DFT results

## hexagonal Ra3Ga (P6_3/m)
DFT-r2SCAN results
volume: 50.2 Å³ per atom

## hexagonal MnRu3 (P6_3/mmc)
DFT-r2SCAN results
volume: 13.5 Å³ per atom